Computed values

## intermetallic La4Pt4MgIn (space group #83)
vdW-DF-cx results
DOS near EF (about ±0.4 eV): 0.668 states/eV per atom

## BaScSi (barium scandium silicide) (space group #129)
r²SCAN results
DOS near EF (about ±0.2 eV): 0.952 states/eV per atom

## intermetallic Zr2ZnAl (space group #139), (1 0 0) facet, 6.4 Å film
r2SCAN+SOC results
surface formation energy: 1.7 J m-2

## intermetallic Au4Zn3In (space group #123), neutral Zn-site vacancy (VZn) (site 1 of 3), 32-atom cell, from the pure elements
PET-OMat-S (machine-learned potential) results
formation energy: 0.4 eV

## TaMo2B2 (space group P4/mbm), Al substituting for B, 1 in 12
r²SCAN results
a: 6.167 Å
cell length c: 3.191 Å
average nearest-neighbor distance at the doped site: 2.131 Å
change in cell volume per atom: 2.746 %

## ordered Hg0.25Zn0.75Se (space group #156), Li replacing Hg (LiHg), 1 in 4
HSE06 results
calculated maximum gap around the Fermi energy: 1.580 eV
calculated E_LUMO − E_HOMO: 0.000 eV

## intermetallic MgScRhIn3 (space group #51), La replacing Sc (LaSc), 1 in 4
HSE06 results
substitution energy: -0.7 eV

## KAt (potassium astatide) (space group #225)
r2SCAN+D3(BJ)-ATM results
volume: 47 Å^3/atom

## Y2NiGe2 (yttrium nickel germanide) (space group #12)
HSE06 results
remark: doubtful: it includes the strain energy of another functional's geometry
formation energy from the elements: -0.9 eV atom⁻¹

## SrIrGaO6 (strontium iridium gallium oxide) (space group #149), (11-20) facet, 10.3 Å film
r²SCAN results
VBM depth below vacuum: 6.0 eV

## Rh2CuSi (rhodium copper silicide) (space group #225), Zn replacing Cu (ZnCu), 1 in 8
r²SCAN results
substitution energy: -0.7 eV

## intermetallic Ti3Sn (space group #223), neutral Ti-on-Sn antisite defect (TiSn), 32-atom cell
v2-sregTM results
DOS near EF (about ±0.4 eV): 1.458 states/eV per atom

## intermetallic Mg2Ga (space group #189), (10-10) facet, 6.7 Å film
r2SCAN+SOC results
remark: doubtful
DOS near EF (about ±0.2 eV): 0.268 states/eV per atom

## intermetallic Ir5Pt (space group #65), (0 1 0) facet, 5.8 Å film
r2SCAN+SOC results
DOS near EF (about ±0.2 eV): 1.196 states/eV per atom

## La3Te2S (space group P-3m1), Br substituting for Te, 1 in 8
r²SCAN results
DOS near EF (about ±0.4 eV): 0.647 states/eV per atom

## Ti5Ru6Sb (space group Immm), (001) surface, 13.0 Å film
r²SCAN results
surface formation energy: 2.9 J m-2